Simulation summary

| Formula | Symmetry | Case | Functional | Remark | Result | observed |
|---|---|---|---|---|---|---|
| CoGe₂ | Fm3̄m | (111) surface, NM calculation | r2SCAN | - | surface energy 0.99 J/m² | - |
| CuZn₂GaTe₄ | I4̄2m | - | r2SCAN's bands fitted to HSE06's (with spin-orbit coupling) | - | band gap of the bands used, in HSE06 with spin-orbit coupling 1.47 eV | - |
| BiInTe2 | R-3m | - | r2SCAN+rVV10 | without scattering by electrons | lattice thermal conductivity along a at 300 K by the Boltzmann equation in r2SCAN 1.57 W/(m K); lattice thermal conductivity along b at 300 K by the Boltzmann equation in r2SCAN 1.57 W/(m K); lattice thermal conductivity along c at 300 K by the Boltzmann equation in r2SCAN 1.36 W/(m K); mean lattice thermal conductivity with one isotope of each element at 300 K by the Boltzmann equation in r2SCAN 1.51 W/(m K); lattice thermal conductivity in its best direction at 300 K by the Boltzmann equation in r2SCAN 1.57 W/(m K) | - |
| 8H-ZnS | P6₃mc | - | r2SCAN | - | energy of formation -0.98 eV per atom | ZnS (sphalerite, F-43m): formation enthalpy = -205.98 kJ/mol (298.15 K) |
| RhSbSe | P2₁3 | - | HSE06 | - | computed band gap 1.19 eV | - |
| MgZr₅N₆ | P3̄m1 | - | r2SCAN+rVV10 | - | net moment 0.00 μB per atom | - |
| CdBe₄Te₅ | I4̄m2 | - | phonons at Γ and the response to a field (r2SCAN+rVV10) | - | static permittivity, as AMSET was given it 9.0; polar phonon's effective energy 28 meV | - |
| TiVP | Pnma | - | r2SCAN | - | net moment 0.00 μB per atom | - |
| 1T-ZrTe2 | P-3m1 | - | r2SCAN | - | width of the hyperbolic range of photon energy 0.07 eV; chroma C* 17; lightness L* 66; redness a* 12; yellowness b* 13; least plasma energy over polarisations 1.46 eV | - |
| Ta₃Mo₅ | Immm | - | the Boltzmann equation for a metal (r2SCAN, scaled by Ziman's formula, with PBEsol's spin-orbit correction) | - | phonon-limited resistivity at 77 K by Ziman's formula in r2SCAN, with any correction for spin-orbit coupling 0.63 μΩ cm | - |
| quaternary Heusler MnCoNiSn | F4̄3m | - | r2SCAN | - | shear modulus 78 GPa; Young's modulus 201 GPa | - |
| Tb₂SeS | I4₁/amd | (100) surface | r2SCAN | - | work function 2.59 eV | - |